Within ωB97M-V//ωB97X-D3(BJ), the pre-reaction complex of the gas-phase ligand exchange CuCl + SiH2I2 → CuI + SiH2ClI (spin multiplicity 1) (remark: not checked against measurements) is found to have a H(298 K) − ΣH(free reactants, 298 K) of -96.6 kJ/mol. Within ωB97M-V//PBE0-D3(BJ), gaseous Pt(C5Me5)Me3 is found to have a ground-spin-state multiplicity of 1. Within rev-vdW-DF2//r²SCAN+rVV10, the reaction Ti(CH3COO)3* + CH3COOH(g) → Ti(CH3COO)4* + H* (on O) at a top Ti atom (originally bonded to 5 O) on (110)-oriented rutile TiO2 with a bare surface (A = 1.15 nm² per surface cell) (remark: not checked against measurements; a state may be metastable; crowded by its periodic images; sensitive to the slab's thickness) is found to have a ligand-uptake reaction energy of -0.60 eV. The etch step (*O)3Si(CH3) + HF(g) → (*O)3SiF + CH4(g) (HF replacing CH3) on α-cristobalite SiO2(101) with 4.9 Si-CH3 per nm² (A = 1.63 nm² per surface cell) was studied in r²SCAN+rVV10, where its r(Si-F) at the TS, bond formed equals 1.95 Å, its r(C-H) at the TS, bond formed equals 1.30 Å, its fluorine-hydrogen distance in the transition-state geometry, for the bond that breaks equals 1.22 Å, its silicon-carbon distance in the transition-state geometry, for the bond that breaks equals 2.10 Å and its lower bound on the imaginary frequency of the transition state equals 779 cm⁻¹. Within rev-vdW-DF2, Mo(110) bearing a Cp adlayer (lateral cell area: 1.75 nm²) is found to have a WF at 2.3 per nm² of 3.47 eV, an average Bader charge per adsorbate at a coverage of 2.3 nm⁻² of -1.05 e, a WF at 2.9 per nm² of 3.50 eV, an average Bader charge per adsorbate at a coverage of 2.9 nm⁻² of -1.06 e, a WF at 3.4 per nm² of 3.52 eV and an average Bader charge per adsorbate at a coverage of 3.4 nm⁻² of -1.08 e. TiN (Fm-3m, cubic) (under [111] uniaxial tensile stress) was studied in DFT-r2SCAN, where its minimum eigenvalue of the acoustic tensor at 15% tensile strain equals 57.7 GPa. Within RPBE, interstitially dissolved C at the [001] symmetric tilt Σ5 (210) boundary in CsCl-type NiAl (areal solute density 1/0.73 nm⁻²) (remark: not checked against measurements) is found to have an E_seg at the most stable site, relative to a bulk NiAl interstitial site (negative = bound) of -1.57 eV. Within r²SCAN+rVV10, the reaction Mo(MeCp)(CO)2(NO) → O* + C8H7MoNO2* (Mo(MeCp)(CO)2(NO) = dicarbonyl(methylcyclopentadienyl)(nitrosyl)molybdenum) at a full inhibitor layer of acetylacetone (enol) (bound by Hacac → C5H7O2* + ½ H2; 2.7 per nm²), less one molecule per cell, on clean W(110) (slab cell with a surface area of 1.48 nm²) (remark: not checked against measurements) is found to have a ΔEr for forming the adsorbed products from the non-interacting reactants of -9.52 eV. the protonolysis channel of the gas-phase AlF3 + HN(CH3)2 reaction leading to Al(N(CH3)2)F2 + HF was studied in ωB97X-D3(BJ), where its Al-N distance (new bond, first product) equals 1.75 Å, its BO_Mayer(Al–N) of the new bond in product 1 equals 1.23, its charge on Al in the first product from Hirshfeld population analysis equals 0.73 e, its length of the newly formed H–F bond in the second product equals 0.93 Å and its Mayer bond order of the second product's new hydrogen–fluorine bond equals 0.97. AlH(CH3)2Br/Al3Ti(110) (Al-terminated) was studied in rev-vdW-DF2 (remark: some starts fell apart, so it may be short-lived), where its d(Al–Br) in the adsorbate equals 2.54 Å, its max. Al-C bond length (adsorbate) equals 2.14 Å and its d(Al–H) in the adsorbate equals 1.83 Å. Within DFT-r2SCAN, an O atom (bonded to 2 In and 2 Zn; 3.68 Å from the defect) at an O vacancy (charge 0; the missing O was bonded to 1 Ga and 2 Zn; nearest metals Ga at 1.6 Å, Zn at 1.7 Å, Zn at 1.8 Å, In at 3.0 Å and Ga at 3.4 Å) in amorphous In-Ga-Zn oxide (In:Ga:Zn = 5:1:3) (remark: such values missed their lab check; a learned potential made the glass; the sign means little, as η is near 1) is found to have a ¹⁷O quadrupole coupling constant (C_Q) of -3.88 MHz and a quadrupole asymmetry parameter η of 0.93. Within transition-state theory on HSE06-D3(BJ)//r²SCAN+rVV10, the reaction RuCp2 → Ru(C5H5)* + C5H5* (RuCp2 = bis(cyclopentadienyl)ruthenium) on wurtzite CoO(0001) with 5.7 bridging OH per nm² (a model of cobalt's native oxide) (1.40 nm² cell, gas at 10 Pa) (remark: r2SCAN+rVV10 missed its lab check on sticking probabilities; a lower path may exist; the product can fall back, so it assumes a further step that takes 1 s; the saddle covers only part of the step; with estimated vibrations) is found to have a common logarithm of the net per-site reaction rate in s⁻¹ at 150 °C, competition from other reactions ignored of -22.6, a common logarithm of the net per-site reaction rate in s⁻¹ at 250 °C, competition from other reactions ignored of -20.8, a common logarithm of the net per-site reaction rate in s⁻¹ at 350 °C, competition from other reactions ignored of -19.6 and a common logarithm of the net per-site reaction rate in s⁻¹ at 450 °C, competition from other reactions ignored of -18.7. Within r²SCAN-D4//ωB97X-D3(BJ), the reactant complex of the gas-phase silylation RhCl(PF3)2 + SiH2Cl2 → Rh(SiHCl2)(PF3)2 + HCl (singlet) (remark: not checked against measurements) is found to have a H(298 K) − ΣH(free reactants, 298 K) of -88.8 kJ/mol. Within PBE0-D3(BJ)/SMD//B3LYP-D4 with no outer waters, the aqueous equilibrium [Cu(H2O)6]²⁺ + C6H4NO2⁻ ⇌ [Cu(C6H4NO2)(H2O)4]⁺ + 2 H2O (ligand, in any protonation state: picolinate) (remark: the same calculation in ωB97M-V/SMD missed its lab check; the method's mean absolute error on like measurements is 8.8 log units) is found to have a base-10 logarithm of the binding constant K at 25 °C of 18.0. the gas-phase reaction Al(CH3CH(CH3)O)(CH3)2 + Si(OOH)(OSiH3)3 → Al(OOSi(OSiH3)3)(CH3CH(CH3)O)(CH3) + CH4 (second reactant: a molecular model of a hydroperoxide; surface modeled: silica) was studied in PBE0-D3(BJ)//ωB97X-D3(BJ) (remark: not checked against measurements; the new group bends back onto the metal, which a surface may not allow), where its reaction enthalpy ΔHr (298 K) equals -185.9 kJ/mol. Ti6Si2B (P-62m, hexagonal) (at the r2SCAN equilibrium geometry) was studied in DFT-r2SCAN, where its Fermi velocity averaged over the Fermi surface equals 3.21 ×10⁵ m/s. A nearest-neighbor C_Si–Co_i pair in diamond cubic Si (charge 0, spin 1/2, about C2v symmetry, nucleus: Si with 4 Si at 2.35 to 2.40 Å and 1 Co at 2.50 Å, 2.5 Å from the atom with the most spin) was studied in PBEsol on HSE06 geometries, where its net spin within the atom's Voronoi cell equals -0.012 electrons. Within rev-vdW-DF2, CH4/RuAl(100) (Al-terminated) is found to have a d(C–H) in the adsorbate of 1.10 Å. Within transition-state theory on r²SCAN+rVV10 (no better than guessing on published processes), the initial uptake of tetrakis(dimethylamido)hafnium after the inhibitor (dimethylamino)trimethylsilane (100 Pa; a layer with a one-molecule gap in each cell wherever it stays) on bare Co(0001) vs. a-HfO2 (6.7 OH/nm²) (P_prec = 10 Pa) (remark: this method missed its lab check on sticking probabilities; first steps on ideal surfaces, not a film's selectivity; one patch of a glass that a learned potential made; this approach missed its lab check on selectivity; uptake on Co(0001) may be too high; uptake on HfO2 is rough) is found to have an orders of magnitude by which uptake on Co(0001) is faster than on HfO2 at 150 °C of -1.0. Within DFT-r2SCAN, oxygen interstitial defect in amorphous In-Ga-Zn oxide of metal composition In:Ga:Zn = 4:2:3 (at a site where it rests at charge 0 as a peroxide ion, with O bonded to In at 2.12 Å, In at 2.20 Å, In at 2.55 Å, and O bonded to Zn at 1.94 Å, In at 2.18 Å, Ga at 2.23 Å, Fermi level at the conduction band minimum, against ½O2) (remark: a learned potential made the glass; not checked against measurements, and a related check on crystals missed; one site in one model) is found to have an energy required to form the defect in charge state 0 of 0.77 eV. An O atom (neighbours Ga at 1.86 Å (which has 4 O), Ga at 1.87 Å (5 O), Ga at 1.93 Å (5 O)) in Ga2O3 (amorphous) (defect-free quenched configuration #4, spectral broadening 1 eV, measured ZnO peak used as the energy calibration standard) was studied in LAK with a full core hole on r²SCAN geometries (remark: such values missed their lab check; a learned potential made the glass), where its oxygen K-edge XAS onset (0.25 Mb cross-section threshold) equals 532.75 eV, its O K-edge XAS centroid (528–548 eV) equals 538.85 eV, its O K-edge NEXAFS peak position (1st of 3) equals 534.3 eV, its energy position of oxygen K-edge XANES peak 2 of 3 equals 537.1 eV and its position of the 3rd of 3 oxygen K-edge X-ray absorption peaks equals 541.1 eV. rutile TiO2 ((001)-oriented film strained by 50% of its lattice mismatch with RhO2, P42/mnm phase) was studied in G0W0@PBEsol on r²SCAN+rVV10 geometries (remark: not checked against measurements), where its calculated bandgap equals 3.58 eV. a free-standing Hf0.5Zr0.5O2 slab (parent phase: monoclinic P21/c, orientation: (110), cation layers: 8) (alternating Hf/Zr planes, under +1.5% in-plane biaxial strain, no adsorbates) was studied in LDA on r²SCAN+rVV10 geometries (remark: not checked against measurements), where its surface energy σ (mean of both faces, relative to the equally strained crystal) equals 1.59 J m-2, its energy relative to the unstrained bulk monoclinic (P21/c) phase equals 523.8 meV per cation, its ΔE_bulk of the parent crystal at the same strain vs. the strain-free m-phase (P21/c) equals 34.9 meV per cation and its size of the vacuum-level shift from one face to the other equals 0.01 eV. Within DFT-HSE06, H interstitial near the amorphous HfO2/amorphous InGa3Zn2O8 interface (z = 3.8 Å into a-HfO2 (z = 0 at interface 2), nearest bonded atoms 1 O at q = +1 and 3 Hf at q = -1, εF = ε_VBM of a-InGa3Zn2O8, μ set by molecular H2) (remark: one site in one model; includes a wider rearrangement of the stack; not checked against measurements) is found to have a formation energy of the -1 charge state of 4.26 eV. Within r²SCAN-D4//ωB97X-D3(BJ), the SnF(OH)⁻ + OH channel of dissociative attachment to SnF(OH)2 in the gas phase (remark: not checked against measurements) is found to have a thermochemical reaction threshold ΔE(0 K) of 0.93 eV. Within harmonic transition-state theory on rev-vdW-DF2, SiICH2CHCH2 dissociation into CH2CHCH2 and SiI on the Si-terminated (011) surface of PtSi (lattice axes b < a < c) (remark: this method missed its lab check on barriers) is found to have a log10 of the forward rate coefficient in s⁻¹ at 200 °C of 7.7, a log10 of the forward rate coefficient in s⁻¹ at 300 °C of 8.8, a log10 of the forward rate coefficient in s⁻¹ at 400 °C of 9.6 and a log₁₀(k_−1/s⁻¹), reverse step, per site with θ = 1 for each reacting adsorbate, T = 300 °C of 10.2. Within r²SCAN+rVV10 on r²SCAN geometries, an additional Sb atom in organosilicate glass (SiCOH) with a 25% fraction of CH2 bridging groups (cell average, taking the minimum-energy configuration from each cell) (remark: not checked against measurements; the glass is a bond-switching model) is found to have a donor level (+/0) above Ev of 1.81 eV and an acceptor level (0/−) above Ev of 4.05 eV. Within DFT-r2SCAN, an O atom (bonded to 1 In and 3 Zn; 3.98 Å from the defect) at an O vacancy holding two H (charge +2; as one H on metal and a hydroxyl; the missing O was bonded to 2 Ga and 1 Zn; nearest metals Ga at 1.7 Å, Ga at 1.9 Å, In at 4.0 Å, Ga at 4.0 Å and Zn at 4.2 Å) in amorphous InGaZnO4 of low density (5.24 g/cm³) (remark: such values missed their lab check; a learned potential made the glass) is found to have a ¹⁷O quadrupole coupling constant (C_Q) of -1.86 MHz and a quadrupole asymmetry parameter η of 0.40. Pd_i in monoclinic HfO2 (using elemental reference phases for the atomic chemical potentials) was studied in r²SCAN with HSE06 band edges (remark: a lower state may be missing; not checked against measurements), where its formation energy for EF in the middle of the band gap equals 3.99 eV and its equilibrium charge state for a mid-gap Fermi level equals 2 e. Within DFT-r2SCAN, an In atom (bonded to 4 O; to 5 O without the defect; 2.82 Å from the defect) at an O vacancy (charge +2; the missing O was bonded to 3 In and 1 Zn; nearest metals In at 2.1 Å, In at 2.2 Å, Zn at 2.4 Å, In at 2.8 Å and Zn at 3.5 Å) in amorphous In-Ga-Zn-O (In:Ga:Zn = 1:1:2) (remark: not checked against measurements; a learned potential made the glass; includes a lasting rearrangement of the glass; without the cell's charged background, about 0.2 eV higher per unit of positive charge; with the core hole its sign may differ) is found to have an initial-state ΔBE(In 1s) vs. the In mean in the defect-free film of 0.76 eV and an initial-state In 1s core-level shift (CLS) from the same atom's binding energy in the pristine structure of 0.36 eV. P substituting for Ni at the coincidence interface of NiAl(110) with Ta-terminated WC-type TaN(0001) (one solute atom per 1.51 nm², matched at 13:20 surface cells, rotated by 16.1°, TaN strained by 1.5% and -0.6%) was studied in RPBE (remark: the same calculation in r2SCAN missed its lab check; an idealized interface, with no sites tried inside the TaN; the conductor would break within itself first), where its Rice-Wang embrittlement energy per solute atom, signed negative for embrittlers and positive for cohesion enhancers, solute ending up on the NiAl fracture surface equals 0.18 eV. InAs (F-43m) with Se on 6.25% of the As sites (1.1×10²¹ cm⁻³) (periodic array of neutral dopants, at the undoped r2SCAN+rVV10 lattice, no spin-orbit coupling) was studied in TASK on r²SCAN geometries (remark: not checked against measurements), where its free electrons per dopant equals 1.